Calculated properties

[r2SCAN meta-GGA] tetragonal Hf4CoAg (P4/mmm): average DOS within approximately ±0.2 eV of the Fermi level = 0.587 states/eV per atom, DOS spin polarization near E_F = -3.42 %, largest local spin magnetic moment μ_spin = 1.404 Bohr magnetons
[DFT (PBEsol)] Zr3Cu3SiGe2 (P-62m): average DOS within approximately ±0.2 eV of the Fermi level = 0.529 states/eV per atom, G_Hill = 83.57 GPa, modulus of elasticity (Hill average) = 211.0 GPa, elastic stiffness constant C11 = 231.1 GPa, elastic stiffness constant C12 = 95.21 GPa, elastic stiffness constant C13 = 110.6 GPa
[LAK] tetragonal Sc2HfCu (P4/mmm), uniaxial [001] strain of +1%, laterally clamped: average DOS within approximately ±0.2 eV of the Fermi level = 0.993 states/eV per atom, Fermi velocity averaged over the Fermi surface = 2.882 10⁵ m/s
[r2SCAN+SOC] orthorhombic IrRh3 (Pmmm): average DOS within approximately ±0.2 eV of the Fermi level = 1.178 states/eV per atom, Fermi velocity averaged over the Fermi surface = 4.307 10⁵ m/s
[mBEEF] D019 Ti3In (P63/mmc): average DOS within approximately ±0.2 eV of the Fermi level = 0.906 states/eV per atom
[r2SCAN+rVV10] monoclinic PtNiTe4 (P2/m): average DOS within approximately ±0.2 eV of the Fermi level = 0.474 states/eV per atom
[r2SCAN meta-GGA] tetragonal Nb2IrRh (P4/mmm): average DOS within approximately ±0.2 eV of the Fermi level = 0.754 states/eV per atom, Fermi velocity averaged over the Fermi surface = 5.392 10⁵ m/s, unscreened plasma energy averaged over polarisation directions = 7.123 eV, unscreened plasma energy in the basal plane = 7.596 eV, Drude plasma energy ħω_p along the c axis = 6.068 eV, bulk resistivity × MFP, directional mean = 6.531 10⁻¹⁶ Ω m²
[DFT (PBEsol)] LaYIr4 (F-43m) (remark: doubtful: the average over energy may be far from the value at the Fermi level itself, and can even change the other way): average DOS within approximately ±0.2 eV of the Fermi level = 0.650 states/eV per atom
[HISS+SOC] RhPdO2 (R-3m): average DOS within approximately ±0.2 eV of the Fermi level = 0.078 states/eV per atom
[r2SCAN meta-GGA] tetragonal Pd7Tl (I4/mmm): average DOS within approximately ±0.2 eV of the Fermi level = 1.275 states/eV per atom
[r2SCAN-L] MgHfPd2 (Fm-3m), +3% biaxial strain in the (111) plane: average DOS within approximately ±0.2 eV of the Fermi level = 0.585 states/eV per atom, Fermi velocity averaged over the Fermi surface = 5.916 10⁵ m/s, strain energy E_s = 18.54 meV atom⁻¹, mean in-plane stress σ_∥ (positive = tensile) = 5.748 GPa
[HSE06 hybrid DFT] trigonal BaMgAu2Al2 (P-3m1): average DOS within approximately ±0.2 eV of the Fermi level = 0.359 states/eV per atom
[r2SCAN meta-GGA] tetragonal SrMgGaGe2 (I-4m2): average DOS within approximately ±0.2 eV of the Fermi level = 0.310 states/eV per atom, G_Hill = 21.92 GPa, modulus of elasticity (Hill average) = 57.77 GPa, elastic stiffness constant C11 = 98.34 GPa, elastic stiffness constant C12 = 25.74 GPa, elastic stiffness constant C13 = 38.12 GPa
[rVV10] TiF (R-3m), -2% biaxial strain in the (0001) plane: average DOS within approximately ±0.2 eV of the Fermi level = 0.350 states/eV per atom, Fermi velocity averaged over the Fermi surface = 1.824 10⁵ m/s, strain energy E_s = 8.703 meV atom⁻¹, mean in-plane stress σ_∥ (positive = tensile) = -5.314 GPa
[OFR2] tetragonal YMn2Ga2C (P4/mmm): average DOS within approximately ±0.2 eV of the Fermi level = 0.534 states/eV per atom, DOS spin polarization near E_F = 26.40 %, largest local spin magnetic moment μ_spin = 2.712 Bohr magnetons
[DFT (PBEsol)] Nb2N (P63/mmc): average DOS within approximately ±0.2 eV of the Fermi level = 0.523 states/eV per atom, unscreened plasma energy averaged over polarisation directions = 4.422 eV, unscreened plasma energy in the basal plane = 5.019 eV, Drude plasma energy ħω_p along the c axis = 2.875 eV, bulk resistivity × MFP, directional mean = 11.38 10⁻¹⁶ Ω m², ρλ figure of merit for basal-plane transport = 8.823 10⁻¹⁶ Ω m²
[DFT-LDA] tetragonal Mg4RhZn (P4/mmm): average DOS within approximately ±0.2 eV of the Fermi level = 0.314 states/eV per atom
[optB88-vdW] monoclinic In2B2N2SbAs (Cm): average DOS within approximately ±0.2 eV of the Fermi level = 0.109 states/eV per atom
[OFR2] trigonal BaSi2 (P-3m1), [0001] axis strained uniaxially by -2.4%: average DOS within approximately ±0.2 eV of the Fermi level = 0.352 states/eV per atom, Fermi velocity averaged over the Fermi surface = 5.559 10⁵ m/s, strain energy E_s = 3.838 meV atom⁻¹, uniaxial stress (+ tensile, − compressive) = -1.609 GPa
[HSE06 hybrid DFT] tetragonal Ag2CuSiTe4 (I-42m), [001] axis strained uniaxially by +2%: average DOS within approximately ±0.2 eV of the Fermi level = 0.399 states/eV per atom, strain energy E_s = 1.042 meV atom⁻¹, uniaxial stress (+ tensile, − compressive) = 0.632 GPa
[PBEsol+SOC] cubic Ag2In (Fd-3m): average DOS within approximately ±0.2 eV of the Fermi level = 0.351 states/eV per atom
[AM05] BaAgSn3 (I4mm): average DOS within approximately ±0.2 eV of the Fermi level = 0.266 states/eV per atom
[HSE06 hybrid DFT] tetragonal Bi2ScInO (P4/mmm): average DOS within approximately ±0.2 eV of the Fermi level = 0.378 states/eV per atom
[r2SCAN meta-GGA] rhombohedral VZrCN (R3m): average DOS within approximately ±0.2 eV of the Fermi level = 0.440 states/eV per atom, Fermi velocity averaged over the Fermi surface = 4.055 10⁵ m/s